According to DFT-r2SCAN, Li8TaO6 (R-3) has a density of states within about 0.4 eV of the Fermi energy of 0.343 states/eV per atom. At the DFT-PBEsol level, a Zr-on-Ti substitution in Ta5Ti2C7 (R-3m) (25% Zr) shows a density of states within about 0.4 eV of the Fermi energy of 0.293 states/eV per atom. At the DFT-PBEsol level, a slab cut parallel to the (010) plane of W4B3 (about 8 Å thick, with Cr for the outermost W) shows a vacuum work function of 4.68 eV. According to rev-vdW-DF2, a sheet of PtTeCl2 (P-1) (1 layer) has an electron affinity of 5.44 eV. According to r2SCAN+SOC, neutral antisite Mo on the Ti sublattice (12-fold site) in Ti3WMo2B4 (Amm2) (30-atom cell, from the pure elements) has a formation energy E_f of 0.58 eV. At the HSE12 level, FeCu8(110) (I4/mmm) (10.7 Å film) (remark: not the ground state) shows a magnetic moment of 0.37 μB per atom. According to DFT-PBEsol, a Ti-on-Lu substitution in LuCuO2 (P6_3/mmc) (1 in 8) has a net magnetic moment of the simulation cell (spin only) of 1 μB and a maximum local spin moment of 0.699 μB. According to DFT-HSE06, Mg3Hg2Se5(100) (I-4m2) (4.3 Å film) has an ionisation energy of 6.05 eV. At the MGGAC level, the (110) surface of PdCrO4 (I41md) (4.5 Å film) shows an ionisation energy of 7.28 eV. At the SOGGA11 level, Ru5Pt3 (C2/m) (remark: doubtful: it includes the strain energy of another functional's geometry) shows a formation energy of 0.05 eV atom⁻¹. At the DFT-r2SCAN level, SrMg2PtIn(100) (I4mm) (10.9 Å film) shows a surface energy σ of 0.84 J/m^2. According to DFT-r2SCAN, a neutral Pb vacancy (5-fold site) in Pb2ZrTiO6 (Cm) (40-atom cell, from the pure elements) has a formation energy E_f of 4.59 eV. According to vdW-DF3-opt1, Ta4FeZn(101) (P4/mcc) (7.8 Å film) has a vacuum work function of 4.53 eV. According to DFT-HSE06, Hf2CoGe2(100) (P4/mbm) (6.2 Å film) (remark: doubtful: it includes the strain energy of another functional's geometry) has a surface energy σ of 1.85 J/m^2. At the vdW-DF3-opt2 level, La3Rh2NiSn3(10-10) (P-62m) (19.4 Å film) shows a density of states within about 0.2 eV of the Fermi energy of 0.623 states/eV per atom. At the DFT-PBEsol level, Ti3ZnN (P6_3/mmc) shows a formation energy of -0.91 eV atom⁻¹.